Crystal	Symmetry	Case	Method	Remark	Substitution energy [eV]
tetragonal ordered Hf0.8Ti0.2C	I4/m, no. 87	tantalum substitutional on titanium, substitution level 1/4	optPBE-vdW	doubtful: it includes the strain energy of another functional's geometry	-0.1